Simulation summary

Crystal & Theory & Mean density of states in a window of roughly ±0.2 eV centred on EF [states/eV per atom] \\
\hline
alpha-gallium & DFT-PBEsol & 0.219 \\